DFT results

| Crystal | Space group | System | Theory | Remark | Result |
|---|---|---|---|---|---|
| dissociation step Mo(NH$_{3}$)(CO)$_{6}$(ad) → Mo(NH$_{3}$)(CO)$_{5}$(ad) + CO(ad) on β-Mo$_{2}$N(001) with mixed Mo/N termination | - | - | harmonic transition-state theory on r²SCAN+rVV10//rev-vdW-DF2 | the same calculation in rev-vdW-DF2 missed its lab check on barriers; the path may rise further; only an estimate, as no saddle converged | log10(k$_{f}$/s⁻¹) at 200 °C 12.2; log10(k$_{f}$/s⁻¹) at 300 °C 12.2; log10(k$_{f}$/s⁻¹) at 400 °C 12.2; log10 of the backward rate constant in site⁻¹ s⁻¹ at 300 °C and unit coverages -12.8 |
| m-ZrO$_{2}$ | - | oxygen vacancies, O site with CN = 3, uncharged, mean over directions | HSE06 (partly with r²SCAN force constants) + T-matrix and Boltzmann transport | the same calculation in r2SCAN missed its lab check; the change in the bonds probably reaches beyond the atoms calculated; the host's anharmonic force constants fit less well than usual; a lower structure may have been missed; this charge state may not be the stable one | defect density threshold for 10% suppression of κ$_{ph}$ at room temperature 1e+20 per cm³ |
| clean Rh(111) | - | gain peak (mostly the scissor of NH2 bonded to N and Rh) in the infrared difference spectrum (after less before, reacting groups only, field normal to the surface, 20 cm-1 line width) of the step N2H4 → NHNH2* + H* (N2H4 dissociates at a bond to H), lateral cell size 1.0 nm² | r²SCAN+rVV10 | such values missed their lab check in r2SCAN+rVV10; the product may have lower forms | harmonic vibrational wavenumber ν̃ 1590 cm^-1 |
| alpha-Al$_{2}$O$_{3}$ | No. 167 | complex formed by carbon substituting for aluminum and yttrium substituting for aluminum, charge +2, spin 1/2, about C1 symmetry, nucleus: Al with 6 O at 1.82 to 2.00 Å, 1.82 Å from the atom with the most spin | HSE06 hybrid DFT | the isotropic part lacks core polarization | smallest-magnitude principal component of A(²⁷Al) -27.3 MHz; aluminum-27 A-tensor principal value ranked second by magnitude -31.7 MHz; largest-magnitude principal value of the ²⁷Al hyperfine tensor -32.6 MHz |